N substituting for O at the (110) twin boundary in monoclinic HfO2, charge -1, one solute atom per 1.15 nm²
functional: r²SCAN
remark: not checked against measurements; no finite-size charge correction
segregation energy from a substitutional site in bulk HfO2 (negative if bound) (most stable site): -0.06 eV